Calculated properties

DFT (LDA) gives Zn+Ta co-substituted rocksalt AlN (cation-site fractions: 16.7% Zn, 8.33% Ta) (stress-free, one quasi-random Al36Zn8Ta4N48 cell) (remark: the same calculation in r2SCAN+rVV10 missed its lab check) an energy relative to the wurtzite phase of 243.1 meV per formula unit.

DFT (LDA) predicts that La-doped layered hexagonal Al₀.₇₅Sc₀.₂₅N (8.33% of cation sites, layers held flat) (stress-free, one quasi-random Al32Sc12La4N48 cell) (remark: not checked against measurements) has an energy relative to the wurtzite phase of 132.8 meV per formula unit.

DFT-PBEsol gives rock salt GaN with Ca on 25% of the cation sites and Zr on 25% of the cation sites (stress-free, one quasi-random Ga24Ca12Zr12N48 cell) (remark: the same calculation in r2SCAN+rVV10 missed its lab check) an energy relative to the wurtzite phase of 121.5 meV per formula unit.

DFT (LDA) predicts that Zn+Si co-substituted rocksalt GaN (cation-site fractions: 25% Zn, 25% Si) (stress-free, one quasi-random Ga24Zn12Si12N48 cell) (remark: the same calculation in r2SCAN+rVV10 missed its lab check) has an energy relative to the wurtzite phase of 752.8 meV per formula unit.